{"formula": "ThCoI₅F", "sg": "P1", "xc": "r²SCAN+U", "magnetic moment [μB per atom]": 0.00}
{"formula": "La₂CsCl₅", "sg": "I4/mcm", "xc": "r2SCAN", "magnetic moment [μB per atom]": 0.00}
{"formula": "CsSr2ReO6", "sg": "P21/m", "xc": "r2SCAN", "magnetic moment [μB per atom]": 0.00}
{"formula": "CrLiS₂", "sg": "P3̄m1", "xc": "r²SCAN+rVV10", "magnetic moment [μB per atom]": 0.00}
{"formula": "LiPF₆ (lithium hexafluorophosphate)", "sg": "R3̄", "xc": "PBE", "magnetic moment [μB per atom]": 0.00}
{"formula": "Ga₅Co₂Mn", "sg": "P4₂/m", "xc": "r2SCAN", "magnetic moment [μB per atom]": 0.00}
{"formula": "NaC2N3", "sg": "C2", "xc": "r2SCAN", "magnetic moment [μB per atom]": 0.00}
{"formula": "C₂N₂S₂ (thiocyanogen)", "sg": "C2", "xc": "r²SCAN+D4", "magnetic moment [μB per atom]": 0.00}
{"formula": "Cs2TaCl6", "sg": "Fm-3m", "xc": "r²SCAN+rVV10", "magnetic moment [μB per atom]": 0.11}
{"formula": "CsFeCl₄ (cesium tetrachloroferrate(III))", "sg": "P2₁/c", "xc": "r²SCAN+U+rVV10", "magnetic moment [μB per atom]": 0.00}
{"formula": "Bi₃K₃O₈", "sg": "Pm", "xc": "r²SCAN+D3", "magnetic moment [μB per atom]": 0.00}
{"formula": "BeCd₃S₄", "sg": "P6₃mc", "xc": "r²SCAN+rVV10", "magnetic moment [μB per atom]": 0.00}
{"formula": "TiTh₂ZnP₂N₈", "sg": "C2", "xc": "r2SCAN", "magnetic moment [μB per atom]": 0.00}
{"formula": "Co₁₆Ti₆Si₇", "sg": "Fm3̄m", "xc": "r2SCAN", "magnetic moment [μB per atom]": 0.00}
{"formula": "KGeCl₃ (potassium germanium trichloride)", "sg": "P2₁/m", "xc": "r²SCAN+rVV10", "magnetic moment [μB per atom]": 0.00}
{"formula": "BaHgCdAs2", "sg": "I-4m2", "xc": "r²SCAN+rVV10", "magnetic moment [μB per atom]": 0.00}